Computed values

hexagonal Nb4Se3S (space group P-6m2, hexagonal), at p = 15 GPa
functional: v2-sregTM
remark: doubtful: the average over energy may be far from the value at the Fermi level itself, and can even change the other way
density of states within about 0.2 eV of the Fermi level: 0.495 states/eV per atom

CaMgPd2Ge2 (space group P-3m1)
functional: WC
remark: doubtful: it includes the strain energy of another functional's geometry
energy of formation: -0.7 eV/atom